Calculated properties

We ran PBEsol on r2SCAN geometries on K substituting for Mo in amorphous MoN (averaged over the different sites) (remark: not checked against measurements; a learned potential made the glass; other atoms move most in some hops; some hops don't start from their lowest state; only 1 site gave a value; sites were chosen for an easy hop of the host's atom) and found that its activation barrier for a jump into an adjacent vacant Mo site is 0.48 eV.